Calculated properties

When the reaction [C4H9S]* + Si(OH)(OtBu)3 → OH* + [C4H9S]Si(OtBu)3 (Si(OH)(OtBu)3 = tris(tert-butoxy)(hydroxy)silane) at a full inhibitor layer of butanethiol (bound by BuSH → C4H9S* + ½ H2; 6.1 per nm²), less one molecule per cell, on bare Cu(111) (1.48 nm² cell, gas at 10 Pa) is calculated with transition-state theory on rev-vdW-DF2//r²SCAN+rVV10 (remark: not checked against measurements; a surface atom is drawn up, over an unknown barrier; an inhibitor lifts off the surface, over an unknown barrier; from a constrained structure, not a true saddle; the final products' energy is unknown; with estimated vibrations), the log10 of net reaction events per site per second at 150 °C, disregarding competing reactions is -39.6, the log10 of net reaction events per site per second at 250 °C, disregarding competing reactions is -32.4 and the log10 of net reaction events per site per second at 350 °C, disregarding competing reactions is -27.5.
When the reaction Ru(chd)(CO)3 → Ru(chd)(CO)2* + CO* (Ru(chd)(CO)3 = tricarbonyl(1,3-cyclohexadiene)ruthenium) at a full inhibitor layer of aniline (bound by aniline → C6H6N* + ½ H2; 4.5 per nm²), less one molecule per cell, on bare TiN(100) (1.78 nm² cell, gas at 10 Pa) is calculated with transition-state theory on rev-vdW-DF2//r²SCAN+rVV10 (remark: not checked against measurements; a higher saddle may lie on the way; no saddle was found; the product can fall back, so it assumes a further step that takes 1 s; the products lie above the transition state; with estimated vibrations), the log10 of net reaction events per site per second at 150 °C, disregarding competing reactions is -20.0, the log10 of net reaction events per site per second at 250 °C, disregarding competing reactions is -19.1 and the log10 of net reaction events per site per second at 350 °C, disregarding competing reactions is -18.5.
We ran transition-state theory on optB88-vdW//r²SCAN+rVV10 on the reaction CoCp2 → Co(C5H5)* + C5H5* (CoCp2 = bis(cyclopentadienyl)cobalt) on bare Mo(110) (1.12 nm² cell, gas at 10 Pa) (remark: r2SCAN+rVV10 missed its lab check on sticking probabilities; crowded by its periodic images; from a constrained structure, not a true saddle; the adsorbed molecule has a nearly broken bond; with estimated vibrations) and found that its log10 of net reaction events per site per second at 150 °C, disregarding competing reactions is 0.0, its log10 of net reaction events per site per second at 250 °C, disregarding competing reactions is 2.5, its log10 of net reaction events per site per second at 350 °C, disregarding competing reactions is 3.9 and its log10 of net reaction events per site per second at 450 °C, disregarding competing reactions is 4.1.
When the reaction Ge-H* + SiHCl3 → Ge-Cl* + SiH2Cl2 on Ge(100) (2×1) reconstructed surface with every dimer atom capped by one H (at a gas pressure of 10 Pa, in a 1.28 nm² simulation cell) is calculated with transition-state theory on r²SCAN+rVV10 (remark: this method missed its lab check on sticking probabilities), the log10 of net reaction events per site per second at 150 °C, disregarding competing reactions is -13.4, the log10 of net reaction events per site per second at 250 °C, disregarding competing reactions is -10.8, the log10 of net reaction events per site per second at 350 °C, disregarding competing reactions is -8.9 and the log10 of net reaction events per site per second at 450 °C, disregarding competing reactions is -7.6.
When the reaction O-H* + Hf(NMe2)4 → O-Hf(NMe2)3* + HNMe2 (Hf(NMe2)4 = tetrakis(dimethylamido)hafnium) at a full inhibitor layer of phenylphosphonic acid (bound by PhPO3H2 + OH* → PC6H5O3* + H* + H2O; 3.3 per nm²) on a-HfO₂ (6.7 OH/nm²) (at a gas pressure of 10 Pa, in a 1.19 nm² simulation cell) is calculated with transition-state theory on rev-vdW-DF2//r²SCAN+rVV10 (remark: not checked against measurements; a lower path may exist; a surface atom is drawn up, over an unknown barrier; one patch of a glass that a learned potential made; with estimated vibrations), the log10 of net reaction events per site per second at 150 °C, disregarding competing reactions is -28.5, the log10 of net reaction events per site per second at 250 °C, disregarding competing reactions is -24.1 and the log10 of net reaction events per site per second at 350 °C, disregarding competing reactions is -21.1.
We ran transition-state theory on optB88-vdW//r²SCAN+rVV10 on the reaction Ru(tmm)(CO)3 → Ru(tmm)(CO)2* + CO (Ru(tmm)(CO)3 = tricarbonyl(trimethylenemethane)ruthenium) at a full inhibitor layer of aniline (bound by aniline + OH* → C6H6N* + H2O; 2.7 per nm²), less one molecule per cell, on amorphous MoO₃ surface bearing 4.1 OH groups per square nanometer, a model of the native oxide on Mo metal (at a gas pressure of 10 Pa, in a 1.46 nm² simulation cell) (remark: not checked against measurements; a structure isn't fully relaxed; from a constrained structure, not a true saddle; one patch of a glass that a learned potential made; with estimated vibrations) and found that its log10 of net reaction events per site per second at 150 °C, disregarding competing reactions is -9.9, its log10 of net reaction events per site per second at 250 °C, disregarding competing reactions is -7.8 and its log10 of net reaction events per site per second at 350 °C, disregarding competing reactions is -6.4.
When the reaction MoOF4 → MoOF4* (between the inhibitors) at a full inhibitor layer of butanethiol (bound by BuSH → C4H9S* + ½ H2; 6.1 per nm²), less one molecule per cell, on clean tungsten (110) surface (at a gas pressure of 10 Pa, in a 1.48 nm² simulation cell) is calculated with transition-state theory on rev-vdW-DF2//r²SCAN+rVV10 (remark: not checked against measurements; from a constrained structure, not a true saddle; the adsorbed precursor is ionized, so this holds only at about one per cell; the reference layer relaxed to a lower form; the top may be a constrained point on the way into the layer; with estimated vibrations), the log10 of net reaction events per site per second at 250 °C, disregarding competing reactions is 4.2, the log10 of net reaction events per site per second at 400 °C, disregarding competing reactions is 3.1 and the log10 of net reaction events per site per second at 550 °C, disregarding competing reactions is 0.1.
We ran transition-state theory on r²SCAN+rVV10 on the reaction Ir(MeCp)(chd) → Ir(MeCp)* + chd (Ir(MeCp)(chd) = (1,3-cyclohexadiene)(methylcyclopentadienyl)iridium) on amorphous SiO2 with 4.1 OH per nm² (1.45 nm² cell, gas at 10 Pa) (remark: this method missed its lab check on sticking probabilities; one patch of a glass that a learned potential made; the adsorbed product is no minimum; the products lie above the transition state; the slab has a lower form; with estimated vibrations) and found that its log10 of net reaction events per site per second at 150 °C, disregarding competing reactions is -34.5, its log10 of net reaction events per site per second at 250 °C, disregarding competing reactions is -27.1, its log10 of net reaction events per site per second at 350 °C, disregarding competing reactions is -22.1 and its log10 of net reaction events per site per second at 450 °C, disregarding competing reactions is -18.5.
When the reaction C3H9Si* → CH3* + C2H6Si* at a full inhibitor layer of (dimethylamino)trimethylsilane (bound by SiMe3(NMe2) → SiC3H9* + C2H6N*; 1.1 per nm²) on Ru(0001), with a quarter layer of O in hcp hollows (2×2) (1.76 nm² cell) is calculated with transition-state theory on optB88-vdW//r²SCAN+rVV10 (remark: r2SCAN+rVV10 missed its lab check on layers' densities and losses; faster ways of decomposing weren't searched; the product can fall back, so it assumes a further step that takes 1 s; the products may lie far above their lowest places; with estimated vibrations), the log10 of net reaction events per site per second at 150 °C, disregarding competing reactions is -12.2, the log10 of net reaction events per site per second at 250 °C, disregarding competing reactions is -10.0, the log10 of net reaction events per site per second at 350 °C, disregarding competing reactions is -8.5 and the log10 of net reaction events per site per second at 450 °C, disregarding competing reactions is -7.4.
When the reaction Ru(tmm)(CO)3 → RuC7H6O3* (in which the surface's O-H bond parts; Ru(tmm)(CO)3 = tricarbonyl(trimethylenemethane)ruthenium) on hydroxylated (0001) surface of hexagonal La₂O₃ with 10.0 OH groups per nm² (at a gas pressure of 10 Pa, in a 1.20 nm² simulation cell) is calculated with transition-state theory on r²SCAN+rVV10 (remark: this method missed its lab check on sticking probabilities; includes a rearrangement of the surface; the product can fall back, so it assumes a further step that takes 1 s; the slab has a lower form; the surface has many forms, and lower ones may exist), the log10 of net reaction events per site per second at 150 °C, disregarding competing reactions is -0.5, the log10 of net reaction events per site per second at 250 °C, disregarding competing reactions is -3.3, the log10 of net reaction events per site per second at 350 °C, disregarding competing reactions is -5.2 and the log10 of net reaction events per site per second at 450 °C, disregarding competing reactions is -6.5.
When the reaction O-H* + Hf(OtBu)4 → O-Hf(OtBu)3* + tBuOH (Hf(OtBu)4 = tetrakis(tert-butoxo)hafnium) on amorphous Si₂N₂O substrate exposing 1.7 NH₂, 3.4 OH and 3.4 NH sites per square nanometer (at a gas pressure of 10 Pa, in a 1.18 nm² simulation cell) is calculated with transition-state theory on rev-vdW-DF2//r²SCAN+rVV10 (remark: this method missed its lab check on sticking probabilities; a lower, reacted state exists; crowded by its periodic images; its edge-sharing tetrahedra may be unusually reactive; one patch of a glass that a learned potential made; the slab has a lower form), the log10 of net reaction events per site per second at 150 °C, disregarding competing reactions is 2.4, the log10 of net reaction events per site per second at 250 °C, disregarding competing reactions is 0.8, the log10 of net reaction events per site per second at 350 °C, disregarding competing reactions is -0.3 and the log10 of net reaction events per site per second at 450 °C, disregarding competing reactions is -1.1.
When the reaction Si-H* + Ru(dmbd)(CO)3 → Si-Ru(CO)3(dmbd·H)* (Ru(dmbd)(CO)3 = tricarbonyl(2,3-dimethylbutadiene)ruthenium) on 4H-SiC(0001):H (one Si–H bond per topmost Si) (at a gas pressure of 10 Pa, in a 0.98 nm² simulation cell) is calculated with transition-state theory on r²SCAN+rVV10 (remark: this method missed its lab check on sticking probabilities; on the hexagonally stacked one of this polytype's two terraces; the product can fall back, so it assumes a further step that takes 1 s; with estimated vibrations), the log10 of net reaction events per site per second at 150 °C, disregarding competing reactions is -28.4, the log10 of net reaction events per site per second at 250 °C, disregarding competing reactions is -25.5, the log10 of net reaction events per site per second at 350 °C, disregarding competing reactions is -23.5 and the log10 of net reaction events per site per second at 450 °C, disregarding competing reactions is -22.0.